Computed values

We ran DFT (r2SCAN) on a neutral O interstitial (O(i)) in ordered HfGe0.5Si0.5O4 (Cmmm) (pure-element reservoirs, 24-atom supercell) and found that its formation energy is 1.2 eV.
We ran DFT (LDA) on a neutral N interstitial (N(i)) in GaAl4B3N8 (Cm) (pure-element reservoirs, 48-atom supercell) (remark: doubtful: it includes the strain energy of another functional's geometry) and found that its formation energy is 1.3 eV.
We ran hybrid DFT (HSE06) on a neutral Sc vacancy (V(Sc)) (next to 3 S and 3 Se) in ordered ScSe0.25S0.75 (P6_3/mmc) (pure-element reservoirs, 48-atom supercell) (remark: doubtful: it includes the strain energy of another functional's geometry) and found that its formation energy is 1.2 eV.
When a neutral O vacancy (V(O)) (next to 2 Bi and 1 In) in InBiO4 (P2/c) (pure-element reservoirs, 24-atom supercell) is calculated with hybrid DFT (HSE06), the formation energy is 1.7 eV.
We ran DFT (PBEsol) on a neutral Pd vacancy in Fe5PtPdNi (Pmm2) (32-atom cell, from the pure elements) and found that its formation energy is 2.5 eV.
We ran DFT (LDA) on a neutral Nb-on-Y antisite in Y2TiNbGe2 (P-4m2) (24-atom cell, from the pure elements) (remark: doubtful: it includes the strain energy of another functional's geometry) and found that its formation energy is 1.7 eV.
We ran DFT (r2SCAN) on a neutral Mg vacancy in MgSc3N (Pm-3m) (35-atom cell, from the pure elements) and found that its formation energy is 2.4 eV.
When a neutral Zr vacancy (next to 2 Ge and 4 Si) in Zr3GeSi (C2/m) (30-atom cell, from the pure elements) is calculated with DFT (PBEsol), the formation energy is 4.2 eV.